First-principles data

According to r2SCAN, HgAl2S4 in I-4, #82 (evaluated at temperature T = 300 K) has a phonon frequency at 50% of cumulative κ_lat (grain size 100 nm) of 87 1/cm and a phonon frequency at 90% of cumulative κ_lat (grain size 100 nm) of 161 1/cm.
At the r2SCAN level, Mg3TeO6 in R-3 (at 600 K) shows a phonon frequency at 50% of cumulative κ_lat (grain size 100 nm) of 94 1/cm and a phonon frequency at 90% of cumulative κ_lat (grain size 100 nm) of 263 1/cm.
At the r2SCAN+rVV10 level, Sc2TeSe2 in Immm, #71 (evaluated at temperature T = 600 K) shows a phonon frequency at 50% of cumulative κ_lat (grain size 100 nm) of 78 1/cm and a phonon frequency at 90% of cumulative κ_lat (grain size 100 nm) of 168 1/cm.
At the r2SCAN level, GaCr3HfSe8 in R3m, #160 (evaluated at temperature T = 600 K) shows a phonon frequency at 50% of cumulative κ_lat (grain size 100 nm) of 45 1/cm and a phonon frequency at 90% of cumulative κ_lat (grain size 100 nm) of 105 1/cm.
According to r2SCAN+rVV10, Ba2Cd2O2TeSe in P3m1, #156 (evaluated at temperature T = 300 K) has a phonon frequency at 50% of cumulative κ_lat (grain size 100 nm) of 51 1/cm and a phonon frequency at 90% of cumulative κ_lat (grain size 100 nm) of 124 1/cm.
At the r2SCAN level, La3YSc4O12 in Pm, #6 (evaluated at temperature T = 600 K) shows a phonon frequency at 50% of cumulative κ_lat (grain size 100 nm) of 63 1/cm and a phonon frequency at 90% of cumulative κ_lat (grain size 100 nm) of 298 1/cm.
At the r2SCAN+U level, Ca2V3O8 in P63, #173 (evaluated at temperature T = 300 K) shows a phonon frequency at 50% of cumulative κ_lat (grain size 100 nm) of 72 1/cm and a phonon frequency at 90% of cumulative κ_lat (grain size 100 nm) of 190 1/cm.
According to r2SCAN+U, LaMoO4 in Cmcm, #63 (evaluated at temperature T = 600 K) has a phonon frequency at 50% of cumulative κ_lat (grain size 100 nm) of 78 1/cm and a phonon frequency at 90% of cumulative κ_lat (grain size 100 nm) of 535 1/cm.
According to r2SCAN+rVV10, Ba2InBiO in P21/m (at 300 K) has a phonon frequency at 50% of cumulative κ_lat (grain size 100 nm) of 39 1/cm and a phonon frequency at 90% of cumulative κ_lat (grain size 100 nm) of 96 1/cm.
At the r2SCAN level, Mg2HfO4 in C2/m, #12 (evaluated at temperature T = 600 K) shows a phonon frequency at 50% of cumulative κ_lat (grain size 100 nm) of 86 1/cm and a phonon frequency at 90% of cumulative κ_lat (grain size 100 nm) of 401 1/cm.
According to r2SCAN, Cu2Al2Se3S in C2 (at 600 K) has a phonon frequency at 50% of cumulative κ_lat (grain size 100 nm) of 43 1/cm and a phonon frequency at 90% of cumulative κ_lat (grain size 100 nm) of 98 1/cm.
At the r2SCAN level, LuSF in R-3m, #166 (evaluated at temperature T = 600 K) shows a phonon frequency at 50% of cumulative κ_lat (grain size 100 nm) of 63 1/cm and a phonon frequency at 90% of cumulative κ_lat (grain size 100 nm) of 135 1/cm.